First-principles data

PtSnSe4 in C2/m; r2SCAN+rVV10; electron mass within layers: 0.52 m_e; electron density of states mass: 1.8 m_e; effective density of conduction states at 300 K: 6e+19 per cm³; distance to the next conduction band: 0.66 eV; hole mass: 0.42 m_e; hole mass within layers: 1.1 m_e
CaB2S4 in Cc; DFT (r2SCAN); shear modulus: 19.8 GPa; Young's modulus: 50.4 GPa; Poisson ratio: 0.28; density: 2.37 g/cm³; hydrostatic bulk modulus: 36.2 GPa; universal anisotropy index: 1.3
Ag3Bi4O12 in Im-3; DFT (r2SCAN); mean Bader charge (Ag): 1.15 e; mean Bader charge (Bi): 2.26 e; mean Bader charge (O): -1.04 e
Ra2Sr2Sb2O in I4/mmm; r2SCAN+rVV10; quadrupole coupling size (O): 1.24 MHz; highest NQR line (O): 0.373 MHz